[ωB97X-D3(BJ)] saddle point for the gas-phase MoOF4 + BCl3 → MoOClF3 + BCl2F ligand-exchange reaction, reaction step 2 of 2 on the singlet potential energy surface: absolute value of the imaginary frequency = 153 cm^-1, Hirshfeld charge of the first reactant fragment = 0.12 e
[ωB97X-D3(BJ)] transition state of the gas-phase silylation Ir(hfac)(CO)2 + SiH4 → Ir(SiH3)(CO)2 + Hhfac, singlet path, step 1 of 2; Hhfac: hexafluoroacetylacetone (enol), hfac: hexafluoroacetylacetonate: absolute value of the imaginary frequency = 163 cm^-1, iridium–hydrogen interatomic distance for the additional bond joining the reactants = 1.90 Å, MBO(Ir–H) for the additional bond between reactants 1 and 2 = 0.22, Hirshfeld charge of the first reactant fragment = -0.02 e
[ωB97X-D3(BJ)] saddle point for the gas-phase TiF4 + BBr3 → TiBrF3 + BBr2F ligand-exchange reaction, singlet reaction channel: absolute value of the imaginary frequency = 226 cm^-1, Hirshfeld charge of the first reactant fragment = -0.04 e